DFT results

formula; case; method; remark; thermodynamically stable charge state for EF at the GaN valence band maximum [e]; stable charge state at the CBM of GaN [e]
a Si dangling bond (backed by three N) with P in place of the Si near the interface of Si3N4 on the polar faces of GaN; 5.1 Å into the amorphous Si3N4 from interface 2, the N face, (000-1), of GaN against Si3N4; TASK; "one site in one model; shallow levels aren't counted; the defect moves or rebonds away from this site"; 2; -1
H interstitial near the interface of pseudomorphic Al0.5Ga0.5N with GaN(0001); 2.4 Å into the Al0.5Ga0.5N from interface 1, the Ga face, (0001), of GaN against Al0.5Ga0.5N, bonded to 1 N at charge +1, bonded to 1 Al + 2 Ga at charge -1; DFT (r2SCAN); "one site in one model; shallow levels aren't counted"; 1; -1
H interstitial near SiO2 on both polar faces of GaN; 1.8 Å into the amorphous SiO2 from interface 1, the Ga face, (0001), of GaN against SiO2, bonded to 1 O at charge +1, bonded to 1 Si at charge -1; HISS; "one site in one model; shallow levels aren't counted; includes a wider rearrangement of the stack; its depth differs with its charge"; 1; -1
nitrogen vacancy near the HfO2/GaN(0001) interface; 1.5 Å into the GaN from interface 1, the Ga face, (0001), of GaN against HfO2, at a site bonded to 4 Ga; TASK; "one site in one model; shallow levels aren't counted; the defect moves or rebonds away from this site; includes a wider rearrangement of the stack"; 3; 1